Simulation summary

crystal & case & method & remark & core-level Mo 3d5/2 binding energy (from the Fermi level, calibrated to one measured line) [eV] & core-level Mo 3d5/2 binding-energy shift (relative to the substrate's own line) [eV] \\
\hline
clean (110) surface of molybdenum & surface Mo atom (bonded to H and 10 Mo, and to Si of the adsorbate; 0.1 Å above the adsorbate-free surface's top heavy atom; one of 3 alike) beside reacted SiH3(NiPr2) (split into C6H16NSi (on Mo) and H (on Mo)), coverage 0.89 per nm² & RPBE ΔSCF on r2SCAN+rVV10 geometries & its lab check passed, but had no case like this; other products may be lower & 227.65 & -0.25 \\